Within r2SCAN, tetragonal Fe6MnN2Pt (space group P4/mmm, No. 123) is found to have a volume of 11.3 Å³ per atom.

Within PBE force theorem, mean field, tetragonal Ir2Mn5PtTe2 (space group P4/nmm, No. 129) (transition: Néel) is found to have a mean-field Néel temperature by the force theorem of 1133 K.

half-Heusler MnPdTe was studied in r2SCAN, where its largest atomic moment equals 4.36 μB, its magnetisation equals 0.00 T, its size of the spin polarisation at Fermi level equals 0.0 % and its lead of parallel spins over the best other order equals -15 meV per magnetic atom.

hexagonal BHf2P (space group P63/mmc, No. 194) was studied in r2SCAN, where its energy of formation equals -1.07 eV per atom.